Task: estimate the N12 result for PtCuGaAl [F-43m].
Answer: N(E) within ~0.2 eV of EF 0.227 states/eV per atom and mean Fermi velocity ⟨vF⟩ 11.22 10⁵ m/s

Q: What does r2SCAN give for RuRh3Al4 [P4/mmm]?
A: The mean atomic volume is 13.2 Å^3/atom.

Task: estimate the MACE-MPA-0 (machine-learned potential) result for AgMnTiTe4 [Imma].
Answer: bulk elastic modulus 48 GPa

Q: What does PBEsol+SOC give for Co4Ga [I4/m] (spin polarization neglected)?
A: The N(E) within ~0.4 eV of EF is 1.729 states/eV per atom and the total energy with respect to the ferromagnetically initialised solution is 61.29 meV per Co atom.

Q: What does PBEsol give for FrAgCu2S2 [C2/c] (P-1 ordering)?
A: The E_form is -0.46 eV per atom.

Task: estimate the SevenNet-l3i5 (machine-learned potential) result for PbCdS2 [P3m1] (at 2 GPa).
Answer: mean atomic volume 29.4 Å^3/atom

Q: What does r2SCAN give for Cu2HgGeS2Te2 [C2]?
A: The mean atomic volume is 24.0 Å^3/atom.

Task: estimate the PBEsol+DMFT result for Fe3CoPtNi7 [Pmmm].
Answer: largest lasting magnetic moment of any d shell in the paramagnetic regime 2.558 μB and highest instantaneous on-site magnetic moment of the d electrons 2.769 μB

Q: What does GFN1-xTB (tight binding) give for Ti4O5 [I4/m] (+1% biaxial strain in the (100) plane)?
A: The N(E) within ~0.2 eV of EF is 2.179 states/eV per atom, the elastic strain energy is 0.336 meV/atom and the average in-plane stress (tensile positive) is 0.650 GPa.

Task: estimate the HSE06 result for W2IrRh3Al2 [Amm2].
Answer: calculated energy band gap 0.00 eV

Task: estimate the SCAN result for NbCo2Ge [Fm-3m].
Answer: mean atomic volume 13.1 Å^3/atom

Q: What does HSE06 give for VRu7 [P-6m2]?
A: The calculated energy band gap is 0.00 eV.

Task: estimate the HSE06+D3 result for ordered Zr0.25Ti0.75Se3 [Cm] (uniaxial strain ε = +0.5% along [100]).
Answer: mean atomic volume 22.4 Å^3/atom

Task: estimate the HSE06 result for K2BaIrO4 [I-4m2] ((001) in-plane biaxial strain of -2%).
Answer: lattice parameter a 6.200 Å, cell parameter along the c axis 7.195 Å, theoretical density 5.664 g/cm³, mean nearest-neighbor separation 2.207 Å, min. Ba–1NN distance 2.851 Å and longest center-to-vertex distance in the Ba coordination polyhedron 2.851 Å

Task: estimate the HSE06 result for Ga3B3As4Sb2 [P3m1] (-2.4% biaxial strain in the (0001) plane).
Answer: calculated energy band gap 0.00 eV

Task: estimate the SCC-DFTB+LJ (tight binding) result for C18H12N4 [P-1] (remark: doubtful).
Answer: orientationally averaged effective hole mass (harmonic average) 3.161 m_0

Q: What does SevenNet-l3i5 (machine-learned potential) give for BaSr3Ce2O6 [C2]?
A: The lowest zone-centre optic mode frequency (negative when imaginary) is 77.92 cm^-1.

Task: estimate the HSE06 result for LuHf2NbO8 [I-4m2].
Answer: mean atomic volume 13.3 Å^3/atom

Q: What does PBEsol+SOC give for Ni7Pd2 [P-31m]?
A: The magnetic moment per atom is 0.57 Bohr magnetons per atom.

Q: What does PBEsol give for Rh2CoSi [I4/mmm]?
A: The calculated energy band gap is 0.00 eV.

Task: estimate the r2SCAN result for W5Co [Cmmm] (uniaxial strain ε = -2.25% along [100]).
Answer: N(E) within ~0.2 eV of EF 0.513 states/eV per atom, spin polarization near EF 6.50 % and highest spin magnetic moment among all atomic sites 1.759 μB

Q: What does LDA give for V2Pt6B [Fm-3m]?
A: The N(E) within ~0.2 eV of EF is 1.018 states/eV per atom, the spin polarization near EF is 96.17 % and the highest spin magnetic moment among all atomic sites is 2.268 μB.

Q: What does rev-vdW-DF2 give for ordered Hf0.6Ti0.4Se1.8Te0.2 [P3m1] (under 3 GPa)?
A: The mean atomic volume is 22.4 Å^3/atom.

Task: estimate the HSE06 result for PbGe14Si [P3m1] (remark: doubtful: it includes the strain energy of another functional's geometry).
Answer: E_form 0.08 eV per atom